Computed values

[WC] In6P2As3Sb in P2/m, #10, neutral arsenic vacancy (V(As)) (site 1 of 2), 24-atom cell, from the pure elements (remark: doubtful: it includes the strain energy of another functional's geometry): E_form = 0.71 eV
[LDA] CuLaS2 (11-20) in P3m1, #156, 12.1 Å film: ionization potential (IP) = 4.18 eV
[PBEsol] FeNi (100) in P4/nmm, #129, 4.9 Å film: surface energy γ = 2.86 J/m2
[PET-MAD-S 1.6 (machine-learned potential)] Ta2Al in I41/amd, Ti substituting for Ta (next to 6 Al and 6 Ta), 1 in 16: energy of substitution = -0.49 eV
[HISS] Bi2AgSbTe4 in I4/mmm, #139: theoretical Eg = 0.00 eV
[PBEsol+D3] wurtzite cadmium telluride in P6_3mc, #186, tin replacing tellurium (Sn(Te)), 1 in 18 (remark: doubtful): cell spin magnetic moment = 0.234 Bohr magnetons, maximum site-projected spin moment = 0.037 Bohr magnetons
[HSE06] high-temperature barium metasilicate (001), 6.2 Å film: theoretical Eg = 5.13 eV
[PBEsol] ZnBeTe2 (110) in I-42d, #122, 10.3 Å film: electron affinity χ = 3.57 eV
[PET-OMat-S (machine-learned potential)] AlCoRu (001) in Cmcm, #63, 8.5 Å film: surface energy γ = 1.75 J/m2
[LDA] BiCu2Sc2 in P4/mbm, #127: density of states within about 0.2 eV of the Fermi energy = 0.469 states/eV per atom
[HSE06] ScNaAs2O7 in C2, #5, tin replacing arsenic (Sn(As)), 10% Sn: theoretical widest band gap in the vicinity of the Fermi level = 3.272 eV, theoretical highest occupied to lowest unoccupied eigenvalue gap = 2.125 eV, cell spin magnetic moment = 1 Bohr magnetons, maximum site-projected spin moment = 0.830 Bohr magnetons
[PBEsol] Ni9ZnGa2 in P4/mmm, Ag substituting for Ni (site 3 of 4), 1 in 36: density of states within about 0.4 eV of the Fermi energy = 1.091 states/eV per atom, spin polarization near EF = -28.58 %, cell spin magnetic moment = 9.905 Bohr magnetons, maximum site-projected spin moment = 0.407 Bohr magnetons